| formula | space group | method | rigidity modulus [GPa] | Young's modulus [GPa] |
|---|---|---|---|---|
| TiNb₅C₅ | Cm, no. 8 | r2SCAN | 172 | 419 |
| La3ScO | Pm-3m | r2SCAN+rVV10 | 32 | 81 |
| Sr₅Ta₄O₁₅ | P3̄c1, no. 165 | r2SCAN | 66 | 170 |
| Ba₁₅MnP₄₈ | P1, no. 1 | r2SCAN+rVV10 | 25 | 64 |